DFT results

Task: estimate the SevenNet-0 (machine-learned potential) result for MgZnHg2O4 (space group P-1).
Answer: mean atomic volume 13.8 Å³ per atom

Q: What does r2SCAN+D3(BJ) give for Na2ZrBr6 (space group Fm-3m)?
A: The mean atomic volume is 31.3 Å³ per atom.